DFT results

When tetragonal Sn2CdCu4AgTe4Se4 (No. 111) is calculated with DFT-r2SCAN, the Allen-Dynes logarithmic average frequency ωln calculated with the r2SCAN functional is 8.3 meV and the λ⟨ω²⟩ (r2SCAN) is 26 meV². We ran Boltzmann equation in r2SCAN on orthorhombic BeSiN2 (beryllium silicon nitride) (No. 26) and found that its fraction of the phonon thermal conductivity carried by interband tunneling at 300 K (r2SCAN BTE) is 0.05 %, its max-to-min anisotropy ratio of the phonon thermal conductivity at 300 K from r²SCAN BTE calculations is 1.93, its lattice contribution to the thermal conductivity along the least conducting axis at 300 K, calculated by solving the BTE with the r²SCAN functional is 142.18 W m-1 K-1, its mean relative phonon linewidth at 300 K (BTE, r2SCAN) is 0.15 %, its isotropic average of the lattice thermal conductivity tensor at 300 K (Boltzmann transport, r2SCAN meta-GGA) is 195.57 W m-1 K-1 and its mean phonon thermal conductivity κph at 300 K and 20 nm grain size calculated with the r2SCAN functional is 29.7 W m-1 K-1. When BaOs2B2 (I4/mmm) (double counting: fixed, kelvin: 600) is calculated with r2SCAN+DMFT at 600 K with a fixed double counting, the smaller of the magnetic-ion shares of the valence and conduction band edge states in DMFT, taken as 0 when no gap exists or a wide band sets it is 0.00 %. We ran DFT-r2SCAN on orthorhombic NbSiB (No. 47) and found that its electron-phonon resistivity at 300 K along the direction of highest conductivity is 11.57 μΩ·cm.